First-principles data

| formula | symmetry | case | functional | result |
|---|---|---|---|---|
| WTeMoO9 | #156 | - | DFT (PBEsol) | calculated band gap 1.25 eV |
| TaNb2N3 | C2/m | at 7.5 GPa | DFT (PBEsol) | calculated band gap 0.00 eV |
| CoNiCu | #5 | -4.5% (010) biaxial strain | r2SCAN+rVV10 | density of states within about 0.2 eV of the Fermi level 0.811 states/eV per atom; spin polarisation near the Fermi level -66.17 %; largest spin moment on one atom 1.894 μB |
| WVSe2Te2 | P-6m2 | - | DFT-LDA | magnetic moment 0.11 μB/atom |